Calculated properties

## FePt2Al4 intermetallic [R-3m]
r²SCAN results
ρλ figure of merit along the worst transport axis: 39.3 ×10⁻¹⁶ Ω m²